Simulation summary

Ta2TiNb12 [#87]; r2SCAN+SOC; density of states N(E) averaged over approximately E_F ± 0.4 eV: 1.379 states/eV per atom; mixing energy relative to TiNb4 and TaNb4 in the I4/m structure: 0.523 meV/atom
chalcopyrite MgSiAs2 [#122], Pt-on-Si substitution (Pt(Si)), 1 in every 16 substituted; vdW-DF2; total spin magnetic moment of the cell: 1.998 μB; largest on-site spin moment: 0.500 μB
Y5SnS4 [#87], Br-on-S substitution (Br(S)), 1 in every 12 substituted; optB88-vdW; density of states N(E) averaged over approximately E_F ± 0.4 eV: 0.411 states/eV per atom
RhNiCuGa [#216]; MACE-MPA-0 (machine-learned potential); bulk elastic modulus: 177 GPa
YZr4Ru5 [#123], Sc-on-Y substitution (Sc(Y)), 1 in every 4 substituted; rev-vdW-DF2 (remark: doubtful: it includes the strain energy of another functional's geometry); substitutional energy: -0.48 eV
GdNbO4 [#88], (101) surface plane, 9.4 Å slab; HSE06; net magnetization: 1.17 μB per atom
AgMnBr3 [#12], neutral Mn-on-Ag antisite (Mn(Ag)), 30-atom supercell; PBEsol; average outward displacement of the defect's nearest neighbors: -0.110 Å; maximum host-atom displacement: 0.574 Å
ScS [#194], (11-20) surface plane, 3.6 Å slab; HSE06 (remark: doubtful: it includes the strain energy of another functional's geometry); surface formation energy: 0.83 J/m²
Mg2CdHgTe3Se [P1]; PBEsol; E_f: -0.59 eV atom⁻¹
ordered In0.625Ga0.375As [#146], Al-on-Ga substitution (Al(Ga)), 1 in every 6 substituted; BEEF-vdW (remark: doubtful: it includes the strain energy of another functional's geometry); substitutional energy: -0.24 eV
Hf6Al2N [Fm-3m]; HSE06; density of states N(E) averaged over approximately E_F ± 0.4 eV: 0.657 states/eV per atom
BaCd2 [#74], (110) surface plane, 6.6 Å slab; PBEsol; surface formation energy: 0.68 J/m²
ordered Hf0.5Ti0.5S2 [#4], (100) surface plane, 17.4 Å slab; PBEsol; surface formation energy: 0.57 J/m²
La2Ni3Si2, (001)-oriented film, thickness t ≈ 12 Å (ordered-cell indices); PBEsol; density of states N(E) averaged over approximately E_F ± 0.2 eV: 0.698 states/eV per atom
Nb8Sn [I4/mmm], (110) surface, 13.9 Å film; HSE12; theoretical band-gap energy: 0.00 eV
La4Pt3Au [#25], neutral Pt-on-La antisite (Pt(La)) (next to 7 Pt), 32-atom cell, μ_i = μ_i(pure element); r2SCAN (remark: doubtful); energy of formation: 2.04 eV